DFT results

| Formula | Symmetry | Case | Functional | Remark | Result |
|---|---|---|---|---|---|
| SnGeSi4 | P3m1 | +1.6% uniaxial strain along [0001] | r²SCAN | - | density of states N(E) averaged over approximately E_F ± 0.4 eV 0.080 states/eV per atom; strain-induced change in total energy 2.928 meV/atom; uniaxial tensile stress (negative in compression) 2.535 GPa |
| chalcopyrite ZnSiSb2 | - | - | r²SCAN | - | average volume per atom 27.5 Å³/atom |
| CsYIn2I4Br2 | P1 | +2% axial strain in the [001] direction | PBEsol | without LO-TO splitting | highest Γ-point phonon frequency 176 cm^-1 |
| MgPb2SnTe4 | P2/m | - | TPSS | doubtful: it includes the strain energy of another functional's geometry | heat of formation -0.50 eV atom⁻¹ |
| Sr2MgAg | P4mm | - | r²SCAN | - | average volume per atom 33.7 Å³/atom |
| ScZrZnCd | I4/mmm | - | r²SCAN | - | ρ_calc 6.493 g/cm3; average nearest-neighbor distance ⟨d_NN⟩ 2.948 Å; unit cell dimension a 4.747 Å; lattice constant c 14.25 Å; average nearest-neighbor distance at the 14-coordinate Sc site 3.149 Å |
| ZrV4W | F-43m | - | rev-vdW-DF2 | - | average volume per atom 15.1 Å³/atom |
| Ti5WZn2 | I4/mmm | - | HSE06 | - | theoretical bandgap energy 0.00 eV |
| orthorhombic copper germanium selenide | - | -0.5% equibiaxial strain in (010) | PBEsol | without LO-TO splitting | highest Γ-point phonon frequency 264 cm^-1 |
| Os3Al | Fm-3m | - | TM | - | density of states N(E) averaged over approximately E_F ± 0.2 eV 1.025 states/eV per atom; average band velocity magnitude at E_F 2.557 10⁵ m/s |
| LiThNSe | R-3m | +2.25% [11-20]/[1-100] shear strain | HSE06 | - | average nearest-neighbor distance ⟨d_NN⟩ 2.413 Å; minimum first-shell coordination distance d_min of Se 2.486 Å; distance from Se to its farthest first-shell neighbor 2.614 Å |
| SnZrS2Te2 | Cm | - | rVV10 | - | density of states N(E) averaged over approximately E_F ± 0.2 eV 0.357 states/eV per atom; VRH shear modulus G 10.22 GPa; modulus of elasticity (Hill average) 27.33 GPa; polycrystalline Poisson's ratio ν (Hill average) 0.338 |
| BeHg3Te4 | P3m1 | - | HSE06 | - | theoretical lowest direct bandgap 0.428 eV |
| K2Ca2AsP | P-4m2 | - | r²SCAN | - | min. optical phonon freq. at Γ (imag. as negative) 71.17 cm^-1; average ε_∞ 5.247; long-wavelength refractive index n_∞ averaged over polarisation directions 2.291 |
| BeCdO2 | I-42d | at 3 GPa | GLLB-SC | - | theoretical bandgap energy 3.10 eV |
| FeO | Cmc21 | on the lattice of MnO | PBEsol+DMFT | - | largest paramagnetic-state d-shell local moment at long times 3.817 μ_B; largest instantaneous d-electron local moment 3.841 μ_B |